We ran GGA-PBEsol on a neutral Al-site vacancy in Al₂AsPO₈ (I-4, tetragonal) (24-atom cell, from the pure elements) and found that its defect formation enthalpy ΔH_f is 13.42 eV.
Experimentally, Ag (Fm-3m) has a mean surface energy of 1.14 J/m² (crystal-vapor). We ran PW91 on the 4H-Ag (0001) surface (11.9 Å film) (remark: doubtful: it includes the strain energy of another functional's geometry) and found that its surface energy γ is 0.72 J/m2.
When a neutral Zn vacancy (site 1 of 2) in CdZnO2 (P3m1) (32-atom cell) is calculated with PBEsol+D3 (remark: doubtful: the moment doesn't fit the electron count, so bands are partly filled on this k-mesh), the total spin magnetic moment of the cell is 1.763 μ_B and the maximum local spin moment is 0.365 μ_B.
We ran SevenNet-0 (machine-learned potential) on Ni₂Pt₂GeSi₃ (Pm, monoclinic) and found that its E_f is -0.55 eV per atom.
We ran GGA-PBE on BeZnO₂ (I-42d, tetragonal) and found that its cell volume per atom is 9.3 Å^3/atom.
In the lab, the (110) surface of GaP (F-43m) shows an electron affinity of 3.45 eV (single crystal, (110) face, cleaved surface, approximate preliminary value, photoemission). When the zinc-blende GaP (1 1 0) surface (F-43m, cubic) (13.5 Å film) is calculated with PBE0@PBE, the electron affinity is 3.84 eV.
When the (100) surface of CuSe2 (Pnnm) (5.0 Å film) is calculated with GGA-PBEsol, the surface energy γ is 0.52 J/m2.
When the (010) surface of TlAlPAs (Pm) (18.7 Å film) is calculated with GGA-PBE, the electron affinity is 4.40 eV.
We ran MACE-MPA-0+D3(BJ) (machine-learned potential) on a neutral Bi-on-Sc antisite in ScBiO₂Te (Fmm2, orthorhombic) (under -2% of biaxial strain in the (110) plane (on the ordered crystal's own axes), 25-atom cell, from the pure elements) and found that its defect formation enthalpy ΔH_f is 4.77 eV.
When Ti₂CGe MAX phase is calculated with optB86b-vdW, the N(E) within ~0.4 eV of E_F is 0.425 states/eV per atom.
When InGaAs₂ (P3m1, trigonal) is calculated with GGA-PBEsol, the cell volume per atom is 25.5 Å^3/atom.
When the LuYO₃ (11-20) surface (P3m1, trigonal) (7.2 Å film) is calculated with GGA-PBEsol, the ionization potential (IP) is 4.49 eV.
When NaLaHfZrO₆ (Cm, monoclinic) is calculated with SevenNet-0 (machine-learned potential), the E_f is -3.24 eV per atom.
We ran SevenNet-l3i5 (machine-learned potential) on Si substituting for B in calcite-type AlBO3 (R-3c) (1 in 8) and found that its energy of substitution is 1.60 eV.
We ran r2SCAN+D4 on a neutral Ga-on-Al antisite in AlGaO₃ (R3c, rhombohedral) (40-atom cell, from the pure elements) and found that its defect formation enthalpy ΔH_f is 3.16 eV.
We ran GGA-PBEsol on the (11-20) surface of CoCu (R-3m) (7.4 Å film) and found that its mean nearest-neighbour distance is 2.366 angstrom, its slab thickness between the outermost nuclei is 6.130 angstrom and its minimum atomic pair distance r_min is 2.291 angstrom.
We ran WC on a sheet of Mo3SeS2Te3 (remark: doubtful) and found that its electron affinity is 4.14 eV.
We ran PW91 on sulphohalite (Na₆S₂O₈FCl) and found that its computed largest spacing between adjacent energy levels near the Fermi level is 4.975 eV and its computed electronic gap between occupied and empty levels is 4.975 eV.
We ran PET-OMat-S (machine-learned potential) on Hf₃Zr₂ (C2/m, monoclinic) and found that its E_f is 0.00 eV per atom.
When WMoS₂Se₂ (Pm, monoclinic) is calculated with LDA (VWN) (remark: doubtful), the effective mass of electrons is 0.58 m_0.
When the In₂SnSiO₇ (0 1 0) surface (Cm, monoclinic) (4.4 Å film) is calculated with SevenNet-0 (machine-learned potential), the surface energy γ is 1.08 J/m2.
When Mg replacing Hg in PtHg₄ (Im-3m, cubic) (25% Mg) is calculated with GGA-PBE, the N(E) within ~0.4 eV of E_F is 0.209 states/eV per atom.
We ran HSE06 on chalcopyrite BeSiAs₂ (I-42d, tetragonal) and found that its computed largest spacing between adjacent energy levels near the Fermi level is 1.677 eV and its computed electronic gap between occupied and empty levels is 1.677 eV.
When the BeHgZnTe₃ (0 1 0) surface (Cm, monoclinic) (6.4 Å film) is calculated with GGA-PBEsol, the electron affinity is 3.71 eV.